Computed values

formula	symmetry	case	method	remark	result
one H atom on free-standing monolayer h-BN with a four-atom hole (one B and its three neighbours)	-	-	transition-state theory on r2SCAN+rVV10	not checked against measurements; bonds of the sheet break open; only between two bound sites, not for getting free; leaving the opening costs more; rough, by a factor of ten or more; no tunnelling	log10 of the hopping rate in 1/s over the barrier through the sheet, from the landing position at 25 °C 9.9; base-10 logarithm of the rate prefactor in s⁻¹ for passing through the sheet from the landing position, T = 25 °C 13.8; log10 of the hopping rate in 1/s over the barrier through the sheet, from the landing position at 400 °C 11.7; base-10 logarithm of the rate prefactor in s⁻¹ for passing through the sheet from the landing position, T = 400 °C 13.4
4H-SiC(0001), with one OH on each top Si atom	-	reaction O-H* + SiH3(NiPr2) → O-SiH3* + HNiPr2 (first ligand exchange), 0.98 nm² cell	ωB97M-V//r2SCAN+rVV10	not checked against measurements; includes a rearrangement after desorption; on the hexagonally stacked one of this polytype's two terraces; the by-product is still bonded	energy required to desorb the gaseous product -0.25 eV
ZnO	-	nitrogen-copper pair (N_O–Cu_Zn), charge 0, Cs symmetry, local vibrational mode: the only one, mainly a stretch of Cu-N	PBEsol at r2SCAN's lattice	its lab check passed, but had no case like this; may lie within the host's longitudinal optical band	mode frequency (harmonic) 599 cm^-1
SnO2 (rutile, P4₂/mnm, clean (110) surface)	-	ligand transfer O* + PCl3 → O-PCl2* + Cl*, which hands Cl to a top Sn atom (originally bonded to 5 O), surface area of 1.29 nm² per cell	r2SCAN+rVV10	sensitive to the slab's thickness	q_Bader(Sn, reacting atom) at the TS 2.54 e; q_Bader(O, reacting atom) at the TS -1.21 e; q_Bader(P, reacting atom) at the TS 1.48 e; q_Bader(Cl, reacting atom) at the TS -0.47 e
Hf0.5Zr0.5O2 + 6.25 at.% Lu (cation basis), orthorhombic Pbca, antipolar, with 1.56% of O sites empty to balance the dopant charge	-	coherent with the (111) plane of the polar phase at -2% biaxial strain, in its own most stable orientation, one SQS supercell (Hf15Zr15Lu2O63)	DFT-PBEsol	not checked against measurements	shortest pseudocubic lattice parameter 4.983 Å; length of the middle pseudocubic axis 5.051 Å; max(a_pc, b_pc, c_pc) 5.201 Å
α-cristobalite SiO2(101) with 4.9 NH2 per nm²	-	etch step (*O)SiF3 + HF(g) + HF(g) → *OH + HF(g) + SiF4(g) (HF breaking the last Si-O back bond, with a second HF as the proton's relay; once the site has reacted with 2 HF), simulation cell of 1.63 nm²	RPBE//r2SCAN+rVV10	r2SCAN+rVV10 missed its lab check on barriers; a higher saddle may lie on the way; a lower path may exist; the surface is metastable, as it has a lower form	E(TS) − E(separated reactants) 1.28 eV; backward activation energy E_a,b (adsorbed products as reference) 1.83 eV
monoclinic ZrO2	P21/c, #14	tantalum-lanthanum pair (Ta_Zr–La_Zr), charge -1, spin 1/2, about C1 symmetry, nucleus: Zr with 7 O at 2.02 to 2.29 Å, 3.96 Å from the atom with the most spin	DD-PBE0 on HSE06 geometries	not checked against measurements	e²qQ/h (⁹¹Zr) -30.4 MHz
hydrogenated amorphous silicon carbide (SiC:H) with 42% H (modelled as Si40C44H60)	-	reaction Si-Si + HBr → Si-Br + H-Si of one molecule with one Si-Si bond, at one 2.31 Å bond picked as typical, with the attacked Si bonded to 1 H, 2 C and 1 Si, and the leaving Si to 2 C and 2 Si at angles of 103°, 113° and 114° to the bond, before the molecule comes	r2SCAN+rVV10	the glass is a bond-switching model	net Bader charge of the silicon atom under attack 2.11 e; partial charge (Bader) on the leaving Si 1.54 e
dissociation step *CHCHCCH(O)CH2CHCC → *CHCHCCHO + *CH2CHCC on the (100) facet of Rh	-	-	r2SCAN+rVV10//rev-vdW-DF2	not checked against measurements	reaction energy at infinite separation of the adsorbed species -0.99 eV
gas-phase dissociative electron attachment e⁻ + GaMe3(py) → GaMe2(py) + CH3⁻	-	py: pyridine	r2SCAN-D4//ωB97X-D3(BJ)	not checked against measurements	0 K thermochemical threshold energy 2.86 eV
a bilayer of GaSe-type Ga2SeTe (Se-Ga-Ga-Te from the bottom) on SnSe2 midway between AbC AbbA and AbC BccB stacking	-	sites lettered from the bottom, anions in capitals, strained to a common lattice	rev-vdW-DF2	not checked against measurements; rough, as the gap is nearly or fully closed	electrostatic potential difference (vacuum above minus vacuum below) 515.4 mV
IrSi	Pnma	Cr migration by the vacancy mechanism, on Ir's site, paired with a vacancy of Ir, axes b < a < c	optB86b-vdW on r2SCAN geometries	not checked against measurements; activation energies built on it missed their lab check	migration barrier E_m (∥ [010]) 2.83 eV; upper-bound activation energy for migration in three dimensions 2.95 eV; E_saddle,max (solute hops) − E_min (solute–vacancy pair) 2.95 eV
ZnO (wurtzite), Li content 4.17% and Al content 4.17% of cation sites	-	stress-free, one Zn44Li2Al2O48 SQS, most favourable unconstrained ferroelectric reversal path identified in a cell of 48 f.u.	r2SCAN+rVV10	-	volume per cation at the transition state 23.63 Å^3; c/a ratio at the transition state 1.615; theoretical VBM–CBM gap (at the transition state) 1.3 eV
amorphous SiOₓ with x = 1.75 (modelled as Si40O70)	-	one N2 molecule	transition-state theory on PBE0-D3(BJ) on r2SCAN+rVV10 geometries	not checked against measurements; the glass is a bond-switching model; uncertain by an order of magnitude or more; a real film may be far more permeable	median log10 gas permeability over 5 cells (mol·m⁻¹·s⁻¹·Pa⁻¹, dilute limit, 25 °C) -34.4; median log10 gas permeability over 5 cells (mol·m⁻¹·s⁻¹·Pa⁻¹, dilute limit, 200 °C) -27.3; median log10 gas permeability over 5 cells (mol·m⁻¹·s⁻¹·Pa⁻¹, dilute limit, 400 °C) -23.6; median log10 gas permeability over 5 cells (mol·m⁻¹·s⁻¹·Pa⁻¹, dilute limit, 900 °C) -19.8
reaction Ru(Me-amd)2* → Ru(CH3NC(CH3)NCH2)(Me-amd)* + H* on Al/Ru-terminated RuAl(110)	-	Me-amd: N,N'-dimethylacetamidinate	rev-vdW-DF2	-	r(C···H) of the scissile bond in the transition structure 1.34 Å; ν‡ (magnitude of the imaginary frequency, fixed slab) 469 cm^-1; net Bader charge on the adsorbate in the activated complex -1.10 e; ZPVE correction to the forward barrier height -0.14 eV
Ni substituting for Al at the coincidence interface of Al-terminated θ-CuAl2(001) with O-terminated α-quartz SiO2(0001)	-	one solute atom per 1.08 nm², matched at 3:5 surface cells, rotated by 15°, SiO2 strained by 3.5% and -0.4%	DFT-r2SCAN	this method missed its lab check; an idealized interface, with no sites tried inside the SiO2; the partner has distorted; may depend strongly on the coverage; the conductor would break within itself first; the fracture surfaces are metastable; the bare oxygen-rich face may have a lower form	ΔW_sep per solute atom (Rice-Wang), solute on the CuAl2 fracture surface, negative for embrittlement 0.56 eV; segregation-induced change in W_sep per unit area (solute staying on the CuAl2 fracture surface) 0.08 J/m²